Computed values

Q: What does r²SCAN give for Ti-substituted 4H-SiC (P63mc, 6.25% of C atoms replaced, dopant density 3.0×10²¹ cm⁻³) (periodic supercell, dopant charge state q = 0, k site next to 4 Si, undoped r2SCAN cell parameters, site point group C$_{s}$, SOC not included) (remark: not checked against measurements; the structure may be peculiar to so small a cell)?
A: The calculated mean energy of the lowest impurity band in the gap above the valence band edge is 0.85 eV, the calculated lower edge of the lowest in-gap impurity band relative to the VBM is 0.44 eV, the calculated E$_{top}$ − E$_{VBM}$ of the lowest in-gap impurity band is 1.15 eV, the occupation of the lowest dopant-induced band in the gap is 100 %, the share on Ti of the lowest impurity band in the gap is 36 % and the percentage of the lowest in-gap impurity band on the neighbors of Ti is 33 %.